crystal; symmetry; system; functional; result
Li4Ta3NbO12; Im-3m, no. 229; -; DFT (LDA); E_form -2.82 eV atom⁻¹
YScV2O8; I-4, no. 82; +0.75% biaxial strain in the (001) plane; DFT (r2SCAN); atomic volume 11.2 Å³ per atom
Sr3La2O5Te; P4/mmm, no. 123; -; DFT (r2SCAN); "direction-averaged hole mass mh (harmonic mean) 0.828 m_0; median optical transition energy 6.328 eV"
CdHg2SeTe2; P3m1; -; DFT (LDA); atomic volume 31.5 Å³ per atom